{"formula": "Na7LiCaAs (sodium lithium calcium arsenide)", "sg": "P4/nmm, tetragonal", "xc": "PBE", "magnetic moment [μB per atom]": 0.00}